First-principles data

## tetragonal InTlClBr (space group P4mm, no. 99)
r2SCAN meta-GGA results
theoretical smallest direct gap: 1.651 eV

## orthorhombic lead tin titanium oxide Pb2SnTiO6 (space group Pmm2, no. 25)
r2SCAN meta-GGA results
theoretical smallest direct gap: 2.714 eV

## SnSiO4 (space group F-43m)
DFT (PBE) results
theoretical smallest direct gap: 2.936 eV

## orthorhombic K3Cs3O2Br2 (space group Fmmm, no. 69), with the lattice vectors of Cs3Rb3O2Br2
HSE06@PBE results
theoretical smallest direct gap: 1.705 eV

## tetragonal Cd2SSe (space group P-4m2, no. 115), +3% isotropic strain within the (001) plane
r2SCAN meta-GGA results
theoretical smallest direct gap: 1.127 eV

## zinc blende ZnSe (space group F-43m, no. 216)
DFT (PBE) results
theoretical smallest direct gap: 1.147 eV
experiment: band gap = 2.58 eV (298 K, direct)

## tetragonal rutile SnO2, +1.5% isotropic strain within the (001) plane
HSE06@PBE results
theoretical smallest direct gap: 2.207 eV
experiment: unstrained SnO2 (P42/mnm): band gap = 3.6 eV (bulk)

## monoclinic scandium lutetium oxide ScLuO3 (space group P21/m, no. 11)
DFT (PBE) results
theoretical smallest direct gap: 4.169 eV